First-principles data

Compound; Case; Method; Remark; ΔE_B(Hf 4f7/2) relative to the substrate line [eV]
clean (001)-oriented monoclinic HfO2 surface; "surface Hf atom (bonded to 6 O, and to Cl of the adsorbate; 1.1 Å below the adsorbate-free surface's top heavy atom; one of 2 alike) beside intact adsorbed SiCl4, 0.95 nm⁻² coverage"; PBEsol ΔSCF on r2SCAN+rVV10 geometries; "its lab check passed, but had no case like this; the surface is metastable, as it has a lower form; at best metastable, as a reacted form is lower; less sure for a transition metal in a compound"; 0.16